{"compound": "Pu (plutonium)", "space_group": "Fddd", "system": "(100) facet, 9.6 Å thick film", "method": "DFT (PBEsol)", "surface formation energy [J/m²]": 2.56}
{"compound": "Ag-Pd-Al compound AgPd₅Al", "space_group": "P1", "method": "r2SCAN meta-GGA", "formation energy [eV/atom]": -0.36}
{"compound": "magnesium titanium oxide (MgTi₂O₄)", "space_group": "R3m", "method": "r2SCAN+D3(BJ)", "near-Fermi-level density of states (DOS, window half-width ≈ 0.4 eV) [states/eV per atom]": 0.409}
{"compound": "Ga₄AlN₂As₃", "space_group": "R3m", "method": "DFT (PBEsol)", "lattice parameter a [Å]": 3.657, "unit cell dimension c [Å]": 45.61, "ρ [g/cm^3]": 5.267, "mean nearest-neighbour (NN) spacing [Å]": 2.168, "shortest nearest-neighbor distance [Å]": 1.939}
{"compound": "CaGeO3 wollastonite", "space_group": "P-1", "system": "Au substituting for Ge (site 2 of 3), 1 in 6", "method": "MACE-MPA-0 (machine-learned potential)", "substitution energy [eV]": 6.90}
{"compound": "Cu₂InGaSe₂Te₂ (100)", "space_group": "C2", "system": "11.8 Å thick film", "method": "PBEsol+D3", "conduction band minimum below the vacuum level [eV]": 3.72}
{"compound": "Hf-Zr-Mo-Ir compound HfZrMoIr", "space_group": "F-43m", "system": "(110) facet, 9.2 Å thick film", "method": "DFT-LDA", "work function [eV]": 4.09}
{"compound": "Sr₂CuO₂Cl", "space_group": "R-3m", "method": "DD-r2SCANH", "calculated largest gap near E_F [eV]": 5.467, "calculated HOMO-LUMO gap [eV]": 5.467}
{"compound": "silver nickel gallium fluoride (AgNi₂GaF₈)", "space_group": "Cmmm", "system": "neutral F vacancy defect (2-fold site), cell size N_atoms = 24", "method": "DFT-LDA", "M_tot per cell [Bohr magnetons]": 7, "largest on-site spin moment [Bohr magnetons]": 1.639}
{"compound": "sodium lithium strontium phosphide (Na₂Li₂SrP₂)", "space_group": "R-3m", "system": "(11-20) facet, 8.8 Å thick film", "method": "HSE12s", "ionization energy [eV]": 3.76}
{"compound": "ytterbium cadmium sulfide (Yb₂CdS₄)", "space_group": "I4₁/amd", "system": "neutral Cd vacancy defect, cell size N_atoms = 28", "method": "r2SCAN meta-GGA", "average outward breathing displacement of the defect's nearest neighbours [Å]": 0.091, "largest host-atom relaxation distance [Å]": 0.092}
{"compound": "alpha-nickel(II) molybdate", "system": "substitutional Pt on the Ni site (site 2 of 2), site fraction 1/4", "method": "DFT (PBEsol)", "remark": "doubtful: the moment doesn't fit the electron count, so bands are partly filled on this k-mesh", "M_tot per cell [Bohr magnetons]": 5.333, "largest on-site spin moment [Bohr magnetons]": 1.449}
{"compound": "La-Al-Ga compound La₃AlGa₃", "space_group": "Imm2", "method": "DFT (PBEsol)", "near-Fermi-level density of states (DOS, window half-width ≈ 0.4 eV) [states/eV per atom]": 0.924, "polycrystalline shear modulus in the Voigt-Reuss-Hill approximation [GPa]": 24.30, "VRH-averaged elastic modulus E [GPa]": 63.61, "maximum zone-centre vibrational frequency of the computational cell [cm-1]": 325.5, "enthalpy of mixing ΔH_mix from the Immm end members La₃Ga₄ and La₃Al₄ [meV/atom]": -12.29, "ν (Hill average)": 0.309}
{"compound": "Ta-Nb compound TaNb₅", "space_group": "F-43m", "method": "RPA@r2SCAN", "formation energy [eV/atom]": 0.14}
{"compound": "La-Au-Ag compound La₃AuAg₃", "space_group": "Imm2", "system": "(100) facet, 5.6 Å thick film", "method": "optPBE-vdW", "calculated electronic band gap [eV]": 0.00}
{"compound": "potassium magnesium cobalt hydride (K₂MgCoH₆)", "space_group": "P-3m1", "system": "(11-20) facet, 11.5 Å thick film", "method": "HSE06 hybrid DFT", "work function [eV]": 2.61}
{"compound": "Ge7S2SeTe4", "space_group": "Cm", "system": "neutral S-on-Ge antisite (site 7 of 7), 42-atom cell, from the pure elements", "method": "DFT-LDA", "remark": "doubtful: it includes the strain energy of another functional's geometry", "E_f [eV]": 0.93}
{"compound": "barium palladium sulfide (BaPd₂S₄)", "space_group": "P2₁/m", "method": "GW (G₀W₀@r2SCAN)", "calculated largest gap near E_F [eV]": 1.754, "calculated HOMO-LUMO gap [eV]": 1.754}
{"compound": "CuGe2P3", "space_group": "Imm2", "system": "(010) surface, 11.3 Å film", "method": "rev-vdW-DF2", "calculated electronic band gap [eV]": 0.00, "observed": "bulk CuGe2P3 (phase not stated): band gap 0.9 eV (298 K)"}
{"compound": "In₆Se₃S₅", "space_group": "R3m", "system": "substitutional P on the S site (site 1 of 3), site fraction 1/10", "method": "DFT (PBEsol)", "substitution energy [eV]": 0.38}
{"compound": "BaIn", "space_group": "Cmcm", "method": "r2SCAN meta-GGA", "lattice parameter a [Å]": 8.248, "length of lattice vector b [Å]": 12.69, "unit cell dimension c [Å]": 5.567, "ρ [g/cm^3]": 5.749, "mean nearest-neighbour (NN) spacing [Å]": 3.401, "shortest nearest-neighbor distance [Å]": 3.272}
{"compound": "Nb2RhCo", "space_group": "P4/mmm", "method": "r2SCAN meta-GGA", "near-Fermi-level density of states (DOS, window half-width ≈ 0.4 eV) [states/eV per atom]": 0.965}
{"compound": "Ag-In compound Ag₃In₅", "space_group": "Pmm2", "system": "neutral In vacancy defect (site 4 of 5), in the indium-rich limit, using a cell of 32 atoms", "method": "PET-OMat-S (machine-learned potential)", "remark": "doubtful: it relaxed to a cell whose proportions differ from the given one's by over 8%", "E_f [eV]": 0.23}
{"compound": "AgAlSSe", "space_group": "I2₁2₁2₁", "system": "substitutional Hg on the Al site, site fraction 1/8", "method": "HSE06 hybrid DFT", "calculated largest gap near E_F [eV]": 1.926, "calculated HOMO-LUMO gap [eV]": 0.000, "M_tot per cell [Bohr magnetons]": 1, "largest on-site spin moment [Bohr magnetons]": 0.143}